Computed values

Within r2SCAN, La3Y13O24 (P1) is found to have a B0 of 141 GPa.
Within r2SCAN, ScZn11Ge (C2/m) is found to have an imaginary part of the dielectric constant due to interband transitions at 0.5 eV of 82, an imaginary part of the dielectric constant due to interband transitions at 0.75 eV of 59, an imaginary part of the dielectric constant due to interband transitions at 1 eV of 59, an imaginary part of the dielectric constant due to interband transitions at 1.25 eV of 54, an imaginary part of the dielectric constant due to interband transitions at 1.5 eV of 44 and an imaginary part of the dielectric constant due to interband transitions at 2 eV of 39.